{"formula": "FeSi-type ruthenium monosilicide", "case": "(001) biaxial strain, ε = +2.25%", "xc": "PBEsol", "strain energy per atom [meV/atom]": 12.13, "mean in-plane normal stress in the tension-positive convention [GPa]": 6.636}
{"formula": "RhIrMo2", "sg": "#123", "xc": "PET-MAD-S 1.6 (machine-learned potential)", "lowest optical phonon frequency at Γ (imaginary shown as negative) [1/cm]": 122.1}
{"formula": "Heusler AlCo2Nb", "case": "(001) biaxial strain, ε = -0.8%", "xc": "rSCAN", "computed VBM–CBM gap [eV]": 0.00}
{"formula": "Ga2CdHf", "sg": "#123", "xc": "HSE06", "mean atomic volume [Å3/atom]": 18.2}
{"formula": "Sr3CaO4", "sg": "Pm-3m", "xc": "SevenNet-0 (machine-learned potential)", "enthalpy of formation [eV atom⁻¹]": -2.79}
{"formula": "SrBaLi2Sb2", "sg": "#164", "xc": "PBEsol", "lowest optical phonon frequency at Γ (imaginary shown as negative) [1/cm]": 66.26}
{"formula": "CoTiS2", "sg": "#162", "xc": "HSE06", "magnetic moment per atom [μB per atom]": 0.75}
{"formula": "LaSc3S4", "sg": "Pm-3m", "case": "-1.5% biaxial strain in the (001) plane", "xc": "MACE-MPA-0 (machine-learned potential)", "lowest optical phonon frequency at Γ (imaginary shown as negative) [1/cm]": 58.03}